Simulation summary

According to harmonic transition-state theory on rev-vdW-DF2, the elementary step Ta(NH2)(HI)(ad) → Ta(NH2)(ad) + HI(ad) on ε-TaN(10-11) terminated by N atoms (remark: this method missed its lab check on barriers) has a base-10 logarithm of the forward reaction rate constant in s⁻¹ at 200 °C of 10.0, a base-10 logarithm of the forward reaction rate constant in s⁻¹ at 300 °C of 10.6, a base-10 logarithm of the forward reaction rate constant in s⁻¹ at 400 °C of 11.1 and a common logarithm of the rate constant of the back reaction in s⁻¹ per site, at 300 °C and unit coverages of 9.4. According to harmonic transition-state theory on r2SCAN+rVV10//rev-vdW-DF2, the reaction Ir(acac)(CO)2* → Ir(acac)(CO)* + CO* on Al/Ir-terminated IrAl(110) (acac: acetylacetonate) (remark: the same calculation in rev-vdW-DF2 missed its lab check on barriers) has a base-10 logarithm of the forward reaction rate constant in s⁻¹ at 200 °C of 7.5, a base-10 logarithm of the forward reaction rate constant in s⁻¹ at 300 °C of 8.5, a base-10 logarithm of the forward reaction rate constant in s⁻¹ at 400 °C of 9.2, a common logarithm of the rate constant of the back reaction in s⁻¹ per site, at 300 °C and unit coverages of 2.8 and a log10 of the reactive uptake coefficient per gas-surface collision at T = 300 °C of 0.0. At the harmonic transition-state theory on r2SCAN+rVV10//rev-vdW-DF2 level, the reaction CH3NHCH2* → CH3NHCH* + H* on Cu(111) (remark: the same calculation in rev-vdW-DF2 missed its lab check on barriers) shows a base-10 logarithm of the forward reaction rate constant in s⁻¹ at 200 °C of 4.2, a base-10 logarithm of the forward reaction rate constant in s⁻¹ at 300 °C of 5.9, a base-10 logarithm of the forward reaction rate constant in s⁻¹ at 400 °C of 7.1 and a common logarithm of the rate constant of the back reaction in s⁻¹ per site, at 300 °C and unit coverages of 7.5. At the harmonic transition-state theory on optB88-vdW//rev-vdW-DF2 level, the reaction Mo((CH3)3CN)2Cl2* → Mo(CH3C(CH2)(CH3)N)((CH3)3CN)Cl2* + H* on Mo(110) (remark: the same calculation in rev-vdW-DF2 missed its lab check on barriers; it probably has a faster way to split) shows a base-10 logarithm of the forward reaction rate constant in s⁻¹ at 200 °C of 5.9, a base-10 logarithm of the forward reaction rate constant in s⁻¹ at 300 °C of 7.1, a base-10 logarithm of the forward reaction rate constant in s⁻¹ at 400 °C of 8.0, a common logarithm of the rate constant of the back reaction in s⁻¹ per site, at 300 °C and unit coverages of 2.0 and a log10 of the reactive uptake coefficient per gas-surface collision at T = 300 °C of 0.0.